First-principles data

When Bi2Se3O10 (110)/YOF (01-12) is calculated with r2SCAN+rVV10 with HSE06 band edges (remark: this method missed its lab check), the conduction offset (film less substrate) is -1.79 eV.

We ran r2SCAN+rVV10 with HSE06 band edges on Sr3GeO (010)/CaO2 (001) and found that its conduction offset (film less substrate) is -0.12 eV.

We ran r2SCAN+rVV10 with HSE06 band edges on Bi4Ge3O12 (100)/LiCl (100) (remark: this method missed its lab check) and found that its conduction offset (film less substrate) is -3.36 eV.

We ran r2SCAN+rVV10 with HSE06 band edges on PtS (100)/Ge4As2Te7 (0001) and found that its conduction offset (film less substrate) is 1.12 eV.

We ran r2SCAN+rVV10 with HSE06 band edges on Bi2Se3O10 (11-1)/Te (10-10) (remark: this method missed its lab check) and found that its conduction offset (film less substrate) is 0.92 eV.

When PbS (100)/Cu2HgSiSe4 (010) is calculated with r2SCAN+rVV10 with HSE06 band edges (remark: this method missed its lab check), the conduction offset (film less substrate) is 0.43 eV.

We ran r2SCAN+rVV10 with HSE06 band edges on Bi2GeO5 (100)/BaSrTi2O6 (110) [perovskite (100)] (remark: this method missed its lab check) and found that its conduction offset (film less substrate) is -0.32 eV.

When ZnSb (010)/KNdTe2 (0001) is calculated with r2SCAN+rVV10 with HSE06 band edges (remark: 4f levels left out; this method missed its lab check), the conduction offset (film less substrate) is -1.66 eV.